DFT results

Compound & Space group & System & Functional & Hole mass (harmonic mean over directions) [m_e] & Energy relative to the unstrained cell [meV/atom] & Mean in-plane stress, positive in tension [GPa] \\
\hline
GaAl3N4 & Cm & -0.5% biaxial strain in the (001) plane & PBE+D3 & 0.680 & 0.683 & -1.996 \\